Computed values

Q: What does HSE06 give for a defect pair of substitutional fluorine on the oxygen site and substitutional yttrium on the zirconium site in monoclinic zirconium oxide in P21/c (charge +1, spin 1/2, on the O site with 3 Zr at a mean 2.09 Å, about C1 symmetry, nucleus: Zr with 7 O at 2.07 to 2.19 Å, 2.16 Å from the atom with the most spin) (remark: the isotropic part is numerically unsure by about 3 MHz; the isotropic part lacks core polarization)?
A: The isotropic hyperfine parameter a for zirconium-91 is 11.1 MHz.

Task: estimate the PBEsol on HSE06 geometries result for a defect pair of substitutional nitrogen on the oxygen site and substitutional yttrium on the zirconium site in ordered Hf0.5Zr0.5O2 in Pc (polar orthorhombic phase, Hf and Zr in alternate (001) planes, charge +1, spin 1/2, on the O site with 2 Hf and 1 Zr at a mean 2.11 Å, about C1 symmetry, nucleus: Zr with 7 O at 1.99 to 2.26 Å, 2.99 Å from the atom with the most spin) (remark: the isotropic part is numerically unsure by about 3 MHz; the isotropic part lacks core polarization).
Answer: isotropic hyperfine parameter a for zirconium-91 -6.27 MHz